monoclinic Y6RhP2Se3 (C2/m, no. 12) | r2SCAN | average interband dielectric loss factor ε″ over the 800–2500 nm band: 16
tetragonal Fr2Ag2TiS4 (P42/mcm, no. 132) | r2SCAN+rVV10 | Ag 4d orbital occupancy per atom: 9.8 | VBM-referenced center of mass of the occupied Ag 4d partial DOS: -3.58 eV | Ti 3d orbital occupancy per atom: 2.8 | VBM-referenced center of mass of the occupied Ti 3d partial DOS: -2.57 eV | S 3p orbital occupancy per atom: 4.9 | VBM-referenced center of mass of the occupied S 3p partial DOS: -2.54 eV